r²SCAN+rVV10 run on In2SeS (R3m) finished: hole effective mass mh* harmonically averaged over directions = 0.236 m0
r2SCAN run on Li2PdS2 (lithium palladium sulfide) (Immm) (remark: doubtful) finished: hole effective mass mh* harmonically averaged over directions = 1.208 m0